Within PBE+D3(BJ), WVSe4 [P-6m2] (-0.75% strain applied along the [1-100] axis) is found to have a density of states within about 0.2 eV of the Fermi level of 0.259 states/eV per atom, a spin polarisation near the Fermi level of -27.82 %, a largest spin moment on one atom of 0.837 μB, an energy relative to the unstrained cell of 0.596 meV/atom and a uniaxial stress, positive in tension of -1.237 GPa.
BaCo2As2 [I4/mmm] was studied in LAK, where its density of states within about 0.2 eV of the Fermi level equals 0.657 states/eV per atom, its spin polarisation near the Fermi level equals 30.93 % and its largest spin moment on one atom equals 0.603 μB.
Within DFT-PBEsol, BiTiO3 [R-3c] is found to have a density of states within about 0.2 eV of the Fermi level of 0.421 states/eV per atom.
Within DFT-PBE, Sm3InN [Pm-3m] (-0.75% strain applied along the [001] axis) is found to have a density of states within about 0.2 eV of the Fermi level of 3.936 states/eV per atom, a spin polarisation near the Fermi level of 75.28 %, a largest spin moment on one atom of 5.410 μB, an energy relative to the unstrained cell of 0.387 meV/atom and a uniaxial stress, positive in tension of -0.621 GPa.
Within DFT (LDA), CaAu2Si2 [I4/mmm] is found to have a density of states within about 0.2 eV of the Fermi level of 0.281 states/eV per atom.
Within TPSS, NbPCl [P3m1] is found to have a density of states within about 0.2 eV of the Fermi level of 0.737 states/eV per atom and a mean Fermi velocity of 3.283 10⁵ m/s.
TiGeSi [Fdd2] was studied in PW91, where its density of states within about 0.2 eV of the Fermi level equals 0.364 states/eV per atom.
Within DFT-PBEsol, 1T-palladium ditelluride (P = 6 GPa) is found to have a density of states within about 0.2 eV of the Fermi level of 0.445 states/eV per atom and a mean Fermi velocity of 7.358 10⁵ m/s.
ordered TiW0.5Mo0.5Si2 [Pm] (+3% (001) biaxial strain, out-of-plane dimension fixed) was studied in SCAN, where its density of states within about 0.2 eV of the Fermi level equals 0.409 states/eV per atom.
Within PBE+U, KEuHfCrO6 [F-43m] (remark: doubtful) is found to have a density of states within about 0.2 eV of the Fermi level of 0.483 states/eV per atom and a spin polarisation near the Fermi level of 100 %.
MnCoPtNi5 [Pmmm] ((001) in-plane biaxial strain of -0.5%) was studied in DFT-PBE, where its density of states within about 0.2 eV of the Fermi level equals 1.253 states/eV per atom, its spin polarisation near the Fermi level equals -47.60 %, its largest spin moment on one atom equals 3.329 μB, its energy relative to the unstrained cell equals 0.656 meV/atom and its mean in-plane stress, positive in tension equals -1.762 GPa.
MoRu2Ir2Al4 [P3m1] (+1.5% uniaxial strain along [0001]) was studied in DFT-PBEsol, where its density of states within about 0.2 eV of the Fermi level equals 0.714 states/eV per atom, its energy relative to the unstrained cell equals 0.964 meV/atom and its uniaxial stress, positive in tension equals 1.447 GPa.
InTlSe2 [I4/mcm] was studied in DFT (LDA), where its density of states within about 0.2 eV of the Fermi level equals 0.289 states/eV per atom.
Within TPSS, titanium monosilicide [Cmmm] is found to have a density of states within about 0.2 eV of the Fermi level of 0.553 states/eV per atom.
Within DFT-PBEsol, a 2D sheet of CoSb2Se4 is found to have a density of states within about 0.2 eV of the Fermi level of 0.435 states/eV per atom, a spin polarisation near the Fermi level of 59.42 % and a largest spin moment on one atom of 0.910 μB.
Hf3BC2 [I4/mmm] (at 12 GPa) was studied in DFT-PBEsol, where its density of states within about 0.2 eV of the Fermi level equals 0.257 states/eV per atom.